Computed values

r2SCAN+SOC gives a nanosheet of GeTe (R3̄m) (1 layer thick) an ionization potential of 4.4 eV.
rVV10 gives the (11-20) surface of YGaN2 (P3m1) (5.3 Å film) an ionization potential of 4.0 eV.